| formula | space group | case | theory | remark | formation energy [eV] |
|---|---|---|---|---|---|
| In3Al3P2As4 | C222, no. 21 | neutral point defect Vac_Al (next to 4 As), 24-atom supercell, referenced to the pure elements | rev-vdW-DF2 | doubtful: it includes the strain energy of another functional's geometry | 3.51 |
| ScIn5N6 | P3m1, no. 156 | neutral point defect Vac_In (site 5 of 5), 36-atom supercell, referenced to the pure elements | HSE | doubtful: it includes the strain energy of another functional's geometry | 6.71 |
| Ca4Sb2S | I-42d, no. 122 | neutral point defect Vac_S, 28-atom supercell, referenced to the pure elements | MACE-MPA-0 (machine-learned potential) | - | 4.16 |
| Au2Cu3Zn3 | Pmmm | neutral Au vacancy, 32-atom cell, from the pure elements | N12 | doubtful: it includes the strain energy of another functional's geometry | 1.38 |